{"formula": "ordered InTe₀.₅Se₀.₅", "sg": "R3m, no. 160", "xc": "PBE+D3(BJ)", "E_form [eV per atom]": -0.36}